Q: What does PBEsol give for Y2FeCoGe4 (space group C2, no. 5) (biaxially strained by +0.75% in the (001) plane)?
A: The density of states within about 0.4 eV of the Fermi energy is 0.732 states/eV per atom, the strain energy E$_{s}$ is 0.884 meV per atom and the average of the two in-plane principal stresses (tension taken as positive) is 1.094 GPa.

Q: What does HSE12s give for the Zr-Mn-Ga-Sn compound ZrMn$_{6}$GaSn$_{5}$ (space group P-6m2) (same cell size and shape as ZrMn$_{6}$GaPb$_{5}$)?
A: The density of states within about 0.4 eV of the Fermi energy is 0.423 states/eV per atom, the spin polarisation of the electronic states near the Fermi level is -18.45 % and the largest on-site spin moment is 4.487 μB.

Q: What does PBEsol give for Mn$_{16}$SnGe (manganese tin germanide) (space group C2/m) (ε_[010] = +3.6%, uniaxial) (remark: doubtful: the average over energy may be far from the value at the Fermi level itself, and can even change the other way)?
A: The density of states within about 0.4 eV of the Fermi energy is 1.219 states/eV per atom.

Task: estimate the HSE06 result for AlAsBaO$_{8}$P (space group P3m1).
Answer: density of states within about 0.4 eV of the Fermi energy 0.454 states/eV per atom

Task: estimate the r2SCAN result for B$_{2}$La$_{2}$N$_{2}$PdRh (space group C2).
Answer: density of states within about 0.4 eV of the Fermi energy 0.292 states/eV per atom and ΔE relative to the P-4m2 configuration -6.727 meV per atom

Task: estimate the r2SCAN result for Nb2CN (space group P-3m1).
Answer: density of states within about 0.4 eV of the Fermi energy 0.376 states/eV per atom

Task: estimate the AM05 result for ZrNb2VN4 (space group P2/m) (spins ferromagnetic).
Answer: density of states within about 0.4 eV of the Fermi energy 0.588 states/eV per atom, spin polarisation of the electronic states near the Fermi level 19.53 % and largest on-site spin moment 0.926 μB

Task: estimate the PBEsol result for Y2C3 (space group I-43d) (-3% uniaxial strain along [110]).
Answer: density of states within about 0.4 eV of the Fermi energy 0.321 states/eV per atom, strain energy E$_{s}$ 5.335 meV per atom and uniaxial stress (tension positive) -4.526 GPa

Task: estimate the r2SCAN result for the Nb-Mo-Co-Al compound NbMoCo$_{8}$Al$_{2}$ (space group P3m1).
Answer: density of states within about 0.4 eV of the Fermi energy 0.947 states/eV per atom, spin polarisation of the electronic states near the Fermi level -40.02 % and largest on-site spin moment 1.853 μB

Q: What does r2SCAN give for the La-Bi compound LaBi$_{2}$ (space group Cmce)?
A: The density of states within about 0.4 eV of the Fermi energy is 0.455 states/eV per atom.

Q: What does HSE06 give for Sc9Al3N2 (space group P-3m1) (at 4 GPa) (remark: doubtful: the average over energy may be far from the value at the Fermi level itself, and can even change the other way)?
A: The density of states within about 0.4 eV of the Fermi energy is 0.623 states/eV per atom.

Task: estimate the PBEsol result for the W-Au-Zn-Pd compound W$_{2}$Au$_{10}$Zn$_{3}$Pd (space group Amm2) (-1.5% biaxial strain parallel to (001), zero out-of-plane strain).
Answer: density of states within about 0.4 eV of the Fermi energy 0.480 states/eV per atom, strain energy E$_{s}$ 9.160 meV per atom and average of the two in-plane principal stresses (tension taken as positive) -6.207 GPa